DFT results

ordered In₀.₄Ga₀.₆As (C2, monoclinic); PBEsol (remark: doubtful: it includes the strain energy of another functional's geometry); enthalpy of formation -0.25 eV atom⁻¹
MoTe₂ (molybdenum ditelluride), two-dimensional crystal, +1.5% in-plane uniaxial strain perpendicular to the shortest lattice vector; r2SCAN; strain-induced change in total energy 2.061 meV atom⁻¹; uniaxial stress (tension positive) 1.183 N/m
TaZrSi₂ (P2₁/m, monoclinic), ε_[001] = -2.4%, uniaxial; PBE; atomic volume 16.3 Å3/atom
PtMg (P2₁3, cubic), -0.5% (001) biaxial strain; PBE; density 11.11 g/cm3; mean nearest-neighbour distance 2.668 Å; minimum first-shell coordination distance d_min of Pt 2.668 Å; longest Pt–X distance (X = first-shell neighbor) 2.778 Å; out-of-plane strain normal to (001) 0.578 %
In₂Cu₃Ni₃ (R3m, rhombohedral), pressure: 3 GPa; WC; theoretical band gap 0.00 eV
ordered TiS₁.₅Se₀.₅ (P3m1, trigonal); PBE+D3(BJ); enthalpy of formation -1.36 eV atom⁻¹
Al₄CuRu (I422, tetragonal), ε_[110] = -0.5%, uniaxial; optB88-vdW; electronic DOS in a window of about ±0.2 eV centered on the Fermi energy 0.517 states/eV per atom; strain-induced change in total energy 0.272 meV atom⁻¹; uniaxial tensile stress (negative in compression) -0.754 GPa
bcc Fe (Im-3m), -2.4% uniaxial strain along [001]; LDA; electronic DOS in a window of about ±0.2 eV centered on the Fermi energy 0.983 states/eV per atom; ⟨vF⟩ 4.101 10⁵ m/s; spin polarization ratio near the Fermi energy 42.94 %; largest local magnetic moment (spin contribution) 2.105 Bohr magnetons [lab value: unstrained Fe (bcc, Im-3m): ordered moment = 2.2 μB (for Fe, 0 K, neutron diffraction)]